Compound; Symmetry; Functional; Result
C8H6ClI; P1; HSE; calculated band gap 3.59 eV
Na2(OH)F; P21/m; HSE; "calculated Eg (direct) 5.63 eV; calculated energy gap including spin-orbit interaction 5.63 eV"